Calculated properties

r²SCAN+rVV10 gives the reaction C6H13S* → C6H13* + S* at a full inhibitor layer of hexanethiol (bound by HexSH → C6H13S* + ½ H2; 6.1 per nm²) on clean W(110) (1.48 nm² cell) (remark: this method missed its lab check on layers' densities and losses; the products may lie far above their lowest places; the reference surface relaxed to a lower form) a reaction energy (to the adsorbed products) of -0.12 eV.
r²SCAN+rVV10 predicts that the reaction Zr* + SiBr4(g) → [1 Si in Zr's place]* + ZrBr4(g) at a top Zr atom (originally bonded to 6 O) on bare m-ZrO2(-111) surface (1.33 nm² cell) (remark: not checked against measurements) has a reaction energy of the conversion of 0.65 eV.
r²SCAN-D4//ωB97X-D3(BJ) gives the gas-phase ion-pair formation e⁻ + PdCl2(PMe3) → PdCl2⁻ + PMe3⁺ + e⁻ (remark: not checked against measurements) a thermochemical threshold energy at 0 K of 6.94 eV.
HISS predicts that a single oxygen vacancy with an added NH unit near the amorphous HfO2/amorphous InGaZn4O7 heterointerface (0.2 Å into the amorphous HfO2 from interface 1) (remark: one site in one model; the defect moves or rebonds away from this site; a lower structure may be missing; the passivant doesn't stay bonded at the defect; includes a wider rearrangement of the stack; not checked against measurements) has a binding energy (positive if bound) relative to a free NH radical (Fermi level at the VBM of amorphous InGaZn4O7) of 5.05 eV and a binding energy (positive if bound) relative to a free NH radical (Fermi level at mid-gap of amorphous InGaZn4O7) of 1.90 eV.
DFT (PBEsol) gives TiO2:Al,F (rutile, 1 Al_Ti + 1 F_O in 8 f.u.) (lowest arrangement found, stress-free, space group Cm, the ideal rutile cell's axes a ≤ b, single domain at 0 K and fixed strain) (remark: the same calculation in r2SCAN+rVV10 missed its lab check; the cell is polar, so this may be a frozen ferroelectric's response; undoped rutile TiO2 comes out much too soft) a lowest principal static permittivity of 81.2, a middle principal static permittivity of 83.5 and a highest principal static permittivity of 172.
r²SCAN+rVV10 gives a free-standing (110) film of 8 cation layers cut from monoclinic (P21/c) HfO2 (with 1 × (O replaced by 2 Cl) on each face per 38 Å² cell) (remark: not checked against measurements) a surface stress along the cell's 5.25 Å edge (positive if tensile) of -1.14 N/m, a surface stress perpendicular to the cell's 5.25 Å edge (positive if tensile) of 0.28 N/m and a magnitude of the shear surface stress along the cell's 5.25 Å edge of 0.13 N/m.
harmonic transition-state theory on r²SCAN+rVV10//rev-vdW-DF2 gives CHNH2(a) → CNH2(a) + H(a) on the Al-terminated (100) face of RuAl (remark: the same calculation in rev-vdW-DF2 missed its lab check on barriers) a log10 of the forward rate constant in s⁻¹ (200 °C) of 1.9, a log10 of the forward rate constant in s⁻¹ (300 °C) of 3.9, a log10 of the forward rate constant in s⁻¹ (400 °C) of 5.3 and a log10 of the backward rate constant in s⁻¹ (300 °C, per site at unit coverages) of 10.2.
r²SCAN+rVV10 predicts that a polar Pca2_1 Hf0.5Zr0.5O2(001) slab between the (110) faces of two iridium electrodes shorted together (8 cation planes thick, ordered alloy, fcc Ir strained to fit the film, abrupt single-domain model, polarization counted from cubic fluorite, polarized from bottom to top, with one O vacancy in the outermost layer at the top interface, one per 79 Å², neutral cell) (remark: not checked against measurements) has a number of electrons that the defect gives the bottom electrode's own atoms (Bader) of 0.00 and a number of electrons that the defect gives the top electrode's own atoms (Bader) of 0.91.